Calculated properties

formula; case; theory; remark; NQCC C_Q for ¹⁷O [MHz]
am-InGaZnO4; O atom (bonded to 2 Ga and 1 Zn at 1.87 to 1.96 Å), melt-quench model no. 8, without defects; r²SCAN with semicore states; "such values missed their lab check; a learned potential made the glass"; 4.97